Computed values

Task: estimate the HSE06 result for O_i point defect near the interface of a-Hf0.5Zr0.5O2 on a-SiO2 (d = 5.8 Å from interface 2 into a-Hf0.5Zr0.5O2, bonding: 2 O (q = +2), 1 Hf + 2 Zr (q = -2)) (remark: one site in one model; its depth differs with its charge; this method missed its lab check).
Answer: isotropic O-17 hyperfine coupling of the atom with the most spin (charge state -1) -58.8 MHz

Task: estimate the HSE06 result for an O dangling bond (backed by one Si) with added F near the interface of SiO2 on the polar faces of 4H-SiC (3.3 Å into the amorphous SiO2 from interface 1, the Si face (0001) of 4H-SiC against SiO2) (remark: one site in one model; the passivant doesn't stay bonded at the defect; the defect moves or rebonds away from this site; its depth differs with its charge; this method missed its lab check).
Answer: isotropic O-17 hyperfine coupling of the atom with the most spin (charge state 0) -17.9 MHz

Task: estimate the HSE06 result for a Ga vacancy with added H near the interface of amorphous SiO2 on β-Ga2O3(-201) (at a depth of 2.5 Å inside the β-Ga2O3, measured from interface 1) (remark: one site in one model; this method missed its lab check).
Answer: isotropic O-17 hyperfine coupling of the atom with the most spin (charge state +2) -43.9 MHz

Task: estimate the HSE06 result for substitutional zinc (Zn_Hf) near the interface in an amorphous HfO2-on-InGa3Zn2O8 stack, both layers amorphous (interface 1, depth 0.1 Å into a-InGa3Zn2O8, 6 oxygen neighbors) (remark: one site in one model; this method missed its lab check).
Answer: isotropic O-17 hyperfine coupling of the atom with the most spin (charge state -1) -48.4 MHz